Computed values

TiTlAu3S4 (space group P-43m, no. 215) by vdW-DF-cx => direction-averaged hole mass m_h (harmonic mean) 0.457 m_0
InCdRbCl6 (space group P312, no. 149) by PBEsol (remark: doubtful) => direction-averaged hole mass m_h (harmonic mean) 5.948 m_0
Zn4Se2STe (space group Pm, no. 6) by r2SCAN+rVV10 (remark: doubtful) => direction-averaged hole mass m_h (harmonic mean) 0.381 m_0
InTl3H4S4 (space group P1, no. 1) by HSE06+D3(BJ) => direction-averaged hole mass m_h (harmonic mean) 1.578 m_0, highest Γ-point phonon frequency of the simulation cell 4310 cm-1
Mg4CaSrP2As2 (space group Cm, no. 8) by rev-vdW-DF2 => direction-averaged hole mass m_h (harmonic mean) 0.298 m_0
InB3N4 (space group P-43m, no. 215) by r2SCAN (remark: doubtful) => direction-averaged hole mass m_h (harmonic mean) 0.908 m_0
SnLi4SiS6 (space group Cm, no. 8) by PBEsol (remark: doubtful) => direction-averaged hole mass m_h (harmonic mean) 1.462 m_0
ZrSe2I2 (space group C2/m, no. 12) by LDA => direction-averaged hole mass m_h (harmonic mean) 1.228 m_0